Simulation summary

## Cu$_2$ZnSnTe$_3$Se (space group P1), face: (2 0 -1)
a search for surface states (r2SCAN) results
remark: a narrow gap among heavy atoms, without spin-orbit coupling
calculated energy gap at the crystal face: 0.00 eV

## Cd$_2$SeS (space group P3m1), face: (1 1 0)
a search for surface states (r2SCAN+rVV10) results
calculated energy gap at the crystal face: 1.19 eV

## BeCdGe$_2$P$_4$ (space group I$\bar{4}$), face: (1 1 0)
a search for surface states (r2SCAN) results
calculated energy gap at the crystal face: 0.68 eV

## orthorhombic MgSiN2 (space group Pna21)
a search for surface states (r2SCAN) results
calculated energy gap at the crystal face: 2.71 eV